Task: estimate the r²SCAN result for a (0001) slab of YMgTl (No. 189) (Y₃Tl termination above Mg₃Tl₂).
Answer: work function Φ 3.53 eV